First-principles data

With r2SCAN+rVV10, we obtain for the band of the C-H stretch of CH bonded to two C and two Mo (mixed with the antisymmetric C-H stretch of CH3 bonded to C; one mode per cell) at the reacting site after the step Pt(MeCp)Me3 → Pt(MeCp)Me2* + Me* on Mo(110) (clean) (1.1 nm² surface cell) (remark: not checked against measurements; other bonds also changed, which the equation doesn't show; the product may have lower forms) an infrared intensity (per cell, field normal to the surface) of 0.0 km/mol. Calculations on an Al vacancy near the heterointerface of Al₀.₅Ga₀.₅N grown pseudomorphically on GaN(0001) (6.0 Å into the Al0.5Ga0.5N from interface 2, the N face, (000-1), of GaN against Al0.5Ga0.5N, at a site bonded to 4 N, Fermi level at the VBM of GaN, against fcc Al) with HISS (remark: one site in one model; a hybrid's energy for a metal is a doubtful reference; not checked against measurements) yield a formation energy (charge 0) of 10.04 eV, a formation energy (charge -1) of 11.51 eV, a formation energy (charge -2) of 13.54 eV and a formation energy (charge -3) of 15.91 eV.